## Sc5SbTe5 (Cm), no spin
r²SCAN results
volumetric mass density: 5.42 g/cc
cohesive energy: 4.44 eV atom⁻¹
total DOS at the Fermi energy: 0.47 per eV per atom

## Y3GeN2 (Cmcm), no spin
r2SCAN+rVV10 results
volumetric mass density: 5.77 g/cc
cohesive energy: 6.04 eV atom⁻¹
total DOS at the Fermi energy: 0.204 per eV per atom

## cubic antiperovskite Li3SeF
r²SCAN results
volumetric mass density: 3.17 g/cc
E_compound − E_competing phases: 62 meV atom⁻¹
cohesive energy: 3.69 eV atom⁻¹

## Bi2Sb2S3 (#166)
optB86b-vdW results
volumetric mass density: 6.56 g/cc
E_compound − E_competing phases: 24 meV atom⁻¹
total DOS at the Fermi energy: 0.03 per eV per atom

## Ag2ZrTeO6 (C2/m)
r2SCAN+rVV10 results
volumetric mass density: 7.24 g/cc
E_compound − E_competing phases: -6 meV atom⁻¹
cohesive energy: 4.84 eV atom⁻¹

## Cu2CdSiSe4 (Pmn21)
r²SCAN results
volumetric mass density: 5.41 g/cc
E_compound − E_competing phases: -3 meV atom⁻¹
cohesive energy: 3.43 eV atom⁻¹

## Rb2Ba2O3 (#166)
r²SCAN results
volumetric mass density: 4.77 g/cc
E_compound − E_competing phases: 32 meV atom⁻¹
cohesive energy: 4.01 eV atom⁻¹

## PdSn4 (Ccce)
r²SCAN results
volumetric mass density: 8.00 g/cc
E_compound − E_competing phases: 55 meV atom⁻¹
cohesive energy: 3.58 eV atom⁻¹
total DOS at the Fermi energy: 0.32 per eV per atom

## Gd3Pd4Zn4 (#71)
r²SCAN results
volumetric mass density: 9.19 g/cc
E_compound − E_competing phases: 22 meV atom⁻¹
cohesive energy: 3.81 eV atom⁻¹
total DOS at the Fermi energy: 0.43 per eV per atom

## Fe2Ge3 (#167)
r²SCAN results
volumetric mass density: 7.04 g/cc
E_compound − E_competing phases: 243 meV atom⁻¹
cohesive energy: 3.99 eV atom⁻¹
total DOS at the Fermi energy: 0.70 per eV per atom

## BeAlSiO4(OH) (#14)
r2SCAN+rVV10 results
volumetric mass density: 3.11 g/cc
E_compound − E_competing phases: -5 meV atom⁻¹
cohesive energy: 6.06 eV atom⁻¹
lab value: density = 3.1 g/cm³ (euclase, 298 K)

## perovskite YCrO3
r2SCAN+U results
volumetric mass density: 5.73 g/cc
E_compound − E_competing phases: -59 meV atom⁻¹
lab value: density = 5780 kg/m³

## RbAuTe (#194)
r2SCAN+rVV10 results
volumetric mass density: 6.92 g/cc
E_compound − E_competing phases: -48 meV atom⁻¹
cohesive energy: 3.12 eV atom⁻¹
total DOS at the Fermi energy: 0.02 per eV per atom

## Cu5V2O10 (P21/c)
r2SCAN+U+rVV10 results
volumetric mass density: 5.02 g/cc
E_compound − E_competing phases: 12 meV atom⁻¹
lab value: density = 5 g/cm³ (stoiberite, synthetic, specific gravity)

## SrMnN2 (#14)
r²SCAN results
volumetric mass density: 4.91 g/cc
E_compound − E_competing phases: 31 meV atom⁻¹
cohesive energy: 4.46 eV atom⁻¹

## CuBe2GaS4 (I-42m)
r²SCAN results
volumetric mass density: 3.53 g/cc
E_compound − E_competing phases: 27 meV atom⁻¹
cohesive energy: 4.21 eV atom⁻¹

## chalcopyrite MgSnAs2
r2SCAN+rVV10 results
volumetric mass density: 4.45 g/cc
E_compound − E_competing phases: -23 meV atom⁻¹
cohesive energy: 3.24 eV atom⁻¹

## Li8TaNb7O24 (R3)
r²SCAN results
volumetric mass density: 4.99 g/cc
E_compound − E_competing phases: 0 meV atom⁻¹
cohesive energy: 6.16 eV atom⁻¹

## K4ZnP2 (#166)
LAK results
volumetric mass density: 1.98 g/cc
E_compound − E_competing phases: -86 meV atom⁻¹

## Cs2VSe3 (#63)
r²SCAN results
volumetric mass density: 4.43 g/cc
E_compound − E_competing phases: 27 meV atom⁻¹
cohesive energy: 3.54 eV atom⁻¹

## TlLa3O6 (#206)
r²SCAN results
volumetric mass density: 6.75 g/cc
E_compound − E_competing phases: 81 meV atom⁻¹
cohesive energy: 5.99 eV atom⁻¹

## Li2SrSiS4 (I-42m)
r²SCAN results
volumetric mass density: 2.61 g/cc
cohesive energy: 4.26 eV atom⁻¹
lab value: density = 2.661 g/cm³ (tetragonal, X-ray density)

## BaTi2O5 (Pnma)
r2SCAN+U results
volumetric mass density: 4.71 g/cc
E_compound − E_competing phases: 5 meV atom⁻¹
lab value: BaTi2O5 (monoclinic, C2): density = 5.2 g/cm³ (single crystal)

## Ta4Ni2C (Fd-3m)
r²SCAN results
volumetric mass density: 14.47 g/cc
E_compound − E_competing phases: -4 meV atom⁻¹
cohesive energy: 7.43 eV atom⁻¹
total DOS at the Fermi energy: 0.88 per eV per atom